DFT results

CrO4V (P21, #4) by r2SCAN+U → B/G 1.93, compressional wave velocity 8.04 km/s, transverse elastic wave velocity vt 4.45 km/s, mean acoustic wave velocity 4.96 km/s, Debye temperature 687 K, minimum lattice thermal conductivity κ_min 2.0 W/mK
perovskite CaO3Ti (Pnma, #62) by DFT (r2SCAN) → B/G 1.69, compressional wave velocity 9.18 km/s, transverse elastic wave velocity vt 5.28 km/s, mean acoustic wave velocity 5.86 km/s, Debye temperature 781 K, minimum lattice thermal conductivity κ_min 2.2 W/mK; vs measured: longitudinal speed of sound = 8.84 km/s (perovskite, isotropic aggregate), transverse speed of sound = 5.07 km/s (orthorhombic, polycrystal), Debye temperature = 750 K
Co2La2Si (C2/c, #15) by DFT (r2SCAN) (remark: metallic, and in good metals electrons carry most of the heat) → B/G 2.99, compressional wave velocity 3.94 km/s, transverse elastic wave velocity vt 1.89 km/s, mean acoustic wave velocity 2.13 km/s, Debye temperature 235 K, minimum lattice thermal conductivity κ_min 0.59 W/mK
Ca2NBr (R-3m) by DFT (r2SCAN) → B/G 1.51, compressional wave velocity 5.69 km/s, transverse elastic wave velocity vt 3.37 km/s, mean acoustic wave velocity 3.74 km/s, Debye temperature 408 K, minimum lattice thermal conductivity κ_min 0.93 W/mK
FeCoB (Pnma) by DFT (r2SCAN) (remark: metallic, and in good metals electrons carry most of the heat) → B/G 1.84, compressional wave velocity 7.42 km/s, transverse elastic wave velocity vt 4.16 km/s, mean acoustic wave velocity 4.63 km/s, Debye temperature 662 K, minimum lattice thermal conductivity κ_min 2.0 W/mK
P14Sr3 (P21/c, #14) by DFT (r2SCAN) → B/G 1.67, compressional wave velocity 3.95 km/s, transverse elastic wave velocity vt 2.28 km/s, mean acoustic wave velocity 2.53 km/s, Debye temperature 262 K, minimum lattice thermal conductivity κ_min 0.57 W/mK
CuSc2Si (P21/m, #11) by DFT (r2SCAN) (remark: metallic, and in good metals electrons carry most of the heat) → B/G 1.72, compressional wave velocity 6.40 km/s, transverse elastic wave velocity vt 3.66 km/s, mean acoustic wave velocity 4.07 km/s, Debye temperature 461 K, minimum lattice thermal conductivity κ_min 1.1 W/mK
hexagonal Eu2O3 by DFT (r2SCAN) → B/G 2.41, compressional wave velocity 5.01 km/s, transverse elastic wave velocity vt 2.59 km/s, mean acoustic wave velocity 2.89 km/s, Debye temperature 355 K, minimum lattice thermal conductivity κ_min 0.96 W/mK; vs measured: Eu2O3 (phase not stated): longitudinal speed of sound = 5181 m/s, or 5.181 km/s (from Debye sound velocity with bulk modulus 147 GPa and density 7.42 g/cm3, nuclear resonant inelastic scattering), transverse speed of sound = 2296 m/s (from Debye sound velocity with bulk modulus 147 GPa and density 7.42 g/cm3, nuclear resonant inelastic scattering)
NdS3Tm (P21/m, #11) by DFT (r2SCAN) → B/G 2.01, compressional wave velocity 4.82 km/s, transverse elastic wave velocity vt 2.64 km/s, mean acoustic wave velocity 2.94 km/s, Debye temperature 309 K, minimum lattice thermal conductivity κ_min 0.70 W/mK
Ni(UO2)2(AsO4)2·12H2O (P-1, #2) by r2SCAN+U+rVV10 → B/G 1.98, compressional wave velocity 3.72 km/s, transverse elastic wave velocity vt 2.05 km/s, mean acoustic wave velocity 2.28 km/s, Debye temperature 313 K, minimum lattice thermal conductivity κ_min 0.93 W/mK
C10H4O2S2 (P21/c) by r2SCAN+rVV10 → B/G 2.36, compressional wave velocity 3.73 km/s, transverse elastic wave velocity vt 1.94 km/s, mean acoustic wave velocity 2.17 km/s, Debye temperature 287 K, minimum lattice thermal conductivity κ_min 0.84 W/mK
CsSbSn (P63mc, #186) by r2SCAN+rVV10 → B/G 1.75, compressional wave velocity 2.93 km/s, transverse elastic wave velocity vt 1.67 km/s, mean acoustic wave velocity 1.85 km/s, Debye temperature 160 K, minimum lattice thermal conductivity κ_min 0.29 W/mK
GeRh2Sb (Pmn21, #31) by DFT (r2SCAN) (remark: metallic, and in good metals electrons carry most of the heat) → B/G 2.10, compressional wave velocity 5.19 km/s, transverse elastic wave velocity vt 2.80 km/s, mean acoustic wave velocity 3.13 km/s, Debye temperature 363 K, minimum lattice thermal conductivity κ_min 0.91 W/mK
CaGaIrO6 (P-31c, #163) by DFT (r2SCAN) → B/G 2.45, compressional wave velocity 5.34 km/s, transverse elastic wave velocity vt 2.75 km/s, mean acoustic wave velocity 3.08 km/s, Debye temperature 395 K, minimum lattice thermal conductivity κ_min 1.1 W/mK
NiAlSi (Pnma) by DFT (r2SCAN) (remark: metallic, and in good metals electrons carry most of the heat) → B/G 2.26, compressional wave velocity 7.23 km/s, transverse elastic wave velocity vt 3.81 km/s, mean acoustic wave velocity 4.26 km/s, Debye temperature 530 K, minimum lattice thermal conductivity κ_min 1.4 W/mK
IrTa14W (Cmmm, #65) by DFT (r2SCAN) (remark: metallic, and in good metals electrons carry most of the heat) → B/G 2.95, compressional wave velocity 4.30 km/s, transverse elastic wave velocity vt 2.08 km/s, mean acoustic wave velocity 2.34 km/s, Debye temperature 268 K, minimum lattice thermal conductivity κ_min 0.70 W/mK